Simulation summary

r²SCAN+rVV10 run on FrCuPuS₃ [Cmcm] (remark: has imaginary modes) finished: wavenumber of the most imaginary phonon mode = -62 cm^-1
r2SCAN meta-GGA run on TaO(PO₄) [Pnma] (remark: has imaginary modes) finished: wavenumber of the most imaginary phonon mode = -52 cm^-1, maximum phonon wavenumber = 1254 cm^-1, highest long-wavelength LO phonon frequency ω_LO = 1251 cm^-1
r²SCAN+rVV10 run on BaSr₂MnS₄ [Cmcm] (remark: has imaginary modes) finished: wavenumber of the most imaginary phonon mode = -52 cm^-1, maximum phonon wavenumber = 355 cm^-1, highest long-wavelength LO phonon frequency ω_LO = 355 cm^-1
r²SCAN+U run on SrMn₃(CO₃)₄ [R32] (remark: has imaginary modes) finished: wavenumber of the most imaginary phonon mode = -37 cm^-1, maximum phonon wavenumber = 1581 cm^-1, highest long-wavelength LO phonon frequency ω_LO = 1580 cm^-1
r2SCAN meta-GGA run on Bi₂ZnTiO₆ [Amm2] (remark: has imaginary modes) finished: wavenumber of the most imaginary phonon mode = -98 cm^-1, maximum phonon wavenumber = 788 cm^-1, highest long-wavelength LO phonon frequency ω_LO = 723 cm^-1
r2SCAN meta-GGA run on LaMgIrO₆ [P312] (remark: has imaginary modes) finished: wavenumber of the most imaginary phonon mode = -25 cm^-1
r2SCAN meta-GGA run on Sr₂InTaO₆ [I4/m] (remark: has imaginary modes) finished: wavenumber of the most imaginary phonon mode = -72 cm^-1, maximum phonon wavenumber = 831 cm^-1
r2SCAN meta-GGA run on Ag2TiF6 [P42/mnm] (remark: has imaginary modes) finished: wavenumber of the most imaginary phonon mode = -32 cm^-1, maximum phonon wavenumber = 641 cm^-1, highest long-wavelength LO phonon frequency ω_LO = 641 cm^-1
r²SCAN+rVV10 run on BaAgBSe₃ [C2/m] (remark: has imaginary modes) finished: wavenumber of the most imaginary phonon mode = -12 cm^-1, maximum phonon wavenumber = 765 cm^-1, highest long-wavelength LO phonon frequency ω_LO = 765 cm^-1
r2SCAN meta-GGA run on Y₃WB₇ [Cmcm] (remark: has imaginary modes) finished: wavenumber of the most imaginary phonon mode = -141 cm^-1
r2SCAN meta-GGA run on RhVO₄ [I4₁md] (remark: has imaginary modes) finished: wavenumber of the most imaginary phonon mode = -148 cm^-1, maximum phonon wavenumber = 811 cm^-1, highest long-wavelength LO phonon frequency ω_LO = 811 cm^-1
r2SCAN meta-GGA run on Cu3GeF8 [C222] (remark: has imaginary modes) finished: wavenumber of the most imaginary phonon mode = -67 cm^-1